Computed values

* orthorhombic Er3GaS6 (Cmc2_1, no. 36): r2SCAN, of the electrons alone, at long wavelengths refractive index anisotropy (Δn) 0.059, index of refraction (n) 2.454
* orthorhombic MgP2 (Pna2_1, no. 33): HSEsol, of the electrons alone, at long wavelengths refractive index anisotropy (Δn) 0.272, index of refraction (n) 2.560
* Ba3La4O9 (R3): HSE06, of the electrons alone, at long wavelengths refractive index anisotropy (Δn) 0.011, index of refraction (n) 1.930
* CdZn4O5 (I-4m2): r2SCAN, of the electrons alone, at long wavelengths refractive index anisotropy (Δn) 0.014, index of refraction (n) 2.275
* tetragonal Tl2MnSnTe4 (I-42m, no. 121): PBEsol+U, on the structure from r2SCAN+rVV10, of the electrons alone, at long wavelengths refractive index anisotropy (Δn) 0.100, index of refraction (n) 3.725
* tetragonal CaZnF4 (I4_1/a, no. 88): r2SCAN, of the electrons alone, at long wavelengths refractive index anisotropy (Δn) 0.008, index of refraction (n) 1.511 [expt.: refractive index 1.455 (at 589 nm, least principal value)]
* monoclinic GaAlO3 (C2/m): r2SCANh, of the electrons alone, at long wavelengths refractive index anisotropy (Δn) 0.042, index of refraction (n) 1.799
* orthorhombic Y2TiO5 (Pnma, no. 62): r2SCANh, of the electrons alone, at long wavelengths refractive index anisotropy (Δn) 0.033, index of refraction (n) 1.975